Computed values

Task: estimate the DFT-r2SCAN result for HfMoSb4 [Cm].
Answer: shortest distance between two atoms 2.795 Å

Q: What does DFT-PBEsol give for Pt2GeSi2 [P21/m]?
A: The shortest distance between two atoms is 2.373 Å.

Task: estimate the DFT-r2SCAN result for Ta3NbC [C2/m].
Answer: shortest distance between two atoms 2.124 Å

Task: estimate the DFT-r2SCAN result for Ag7Cu2 [C2/m].
Answer: shortest distance between two atoms 2.468 Å